TaPt4 (space group I4/m); LAK; density of states N(E) averaged over approximately EF ± 0.2 eV 0.971 states/eV per atom
Mg3BeN2O (space group P4/mmm); MACE-MPA-0+D3(BJ) (machine-learned potential); enthalpy of formation -1.5 eV per atom
Ta7Pt (space group I4/mmm); HSE06; density of states N(E) averaged over approximately EF ± 0.2 eV 0.580 states/eV per atom; Hill shear modulus 84.96 GPa; polycrystalline Young's modulus (Hill) 226.1 GPa; C11 328.1 GPa; C12 164.3 GPa; C13 178.5 GPa
Hf2TiS3Se3 (space group R3); LDA; computed VBM–CBM gap 0.0 eV
AgGa2S3I (space group Cm); PBEsol (remark: doubtful); εs 9
Ba6S5Te (space group C2/m); rev-vdW-DF2; lowest optical-branch frequency at the BZ center (negative for an imaginary mode) 64.86 cm⁻¹
Pt2InZn (space group Pmmm); LDA; cell volume per atom 15 A^3/atom
MgBe4S2Se3 (space group R3m); HSE06; computed VBM–CBM gap 3.5 eV